DFT results

crystal & space group & theory & ΔH$_f$ [eV per atom] \\
\hline
Ga$_{12}$S$_2$Sb$_6$Sn$_3$Te & No. 42 & MACE-MPA-0+D3(BJ) (machine-learned potential) & -0.14 \\